{"compound": "beta-silicon carbide", "system": "As in an interstitial position (As_i), q = +5, no scattering by free electrons or holes", "method": "HSE06 (partly with r²SCAN force constants) + T-matrix and Boltzmann transport", "remark": "the same calculation in r2SCAN missed its lab check on dopants that give free carriers; the defect's scattering is probably a little low; may not be converged in the phonon mesh; rough, as it's largely extrapolated to long waves", "lattice part of the thermal conductivity at 300 K with 1 × 10²¹ defects per cm³ [W/m-K]": 73.9}
{"compound": "w-aluminum nitride", "system": "W in an interstitial position (W_i), charge state 0, orientational average", "method": "HSE06 (partly with r²SCAN force constants) + T-matrix and Boltzmann transport", "remark": "the same calculation in r2SCAN missed its lab check; rough, as it's largely extrapolated to long waves; from a small supercell, whose images affect the defect strongly", "lattice part of the thermal conductivity at 300 K with 1 × 10²¹ defects per cm³ [W/m-K]": 21.2}